Simulation summary

Calculations on La2Ti3VO10 (C222) with r2SCAN+U yield a mean Bader charge (La) of 2.16 e, a mean Bader charge (Ti) of 2.30 e, a mean Bader charge (V) of 1.81 e and a mean Bader charge (O) of -1.30 e.

Calculations on sulvanite-type Cu₃TaS₄ with r2SCAN yield a mean Bader charge (Cu) of 0.48 e, a mean Bader charge (Ta) of 1.86 e and a mean Bader charge (S) of -0.82 e.

Calculations on Sr₅P₄ (#64) with r2SCAN+rVV10 yield a mean Bader charge (Sr) of 1.39 e and a mean Bader charge (P) of -1.73 e.

Calculations on MgMnTaO₆ (#102) with r2SCAN+U yield a mean Bader charge (Mg) of 1.77 e, a mean Bader charge (Mn) of 2.09 e, a mean Bader charge (Ta) of 3.03 e and a mean Bader charge (O) of -1.15 e.